| Compound | Space group | experimental value | Method | Result |
|---|---|---|---|---|
| silver bismuth sulphide(11-26) surface | R-3m | - | r2SCAN+rVV10 | surface energy σ 0.60 J m-2 |
| TaCo<sub>5</sub>(102) surface | Pmmn | - | r2SCAN | E<sub>vac</sub> − E<sub>F</sub> 4.86 eV |
| Ba8Zr3TiSe2S14 | C2/m | - | HSE06 | computed bandgap 1.09 eV |
| Ni6RuZn | I41/amd | - | r2SCAN | B<sub>0</sub> 218 GPa |
| CsLi2AlAs2 | Ibam | - | r2SCAN+rVV10 | G-modulus 23 GPa; E-modulus 55 GPa |
| Ni2Si3 | P63/mmc | - | r2SCAN | enthalpy of formation -0.39 eV/atom |
| LuSc<sub>3</sub>Al<sub>8</sub> | R3m | - | r2SCAN | B<sub>0</sub> 94 GPa |
| bixbyite gallium sesquioxide | - | Ga2O3 (monoclinic, C2/m): band gap 4.9 eV | HSE06 | computed bandgap 4.32 eV |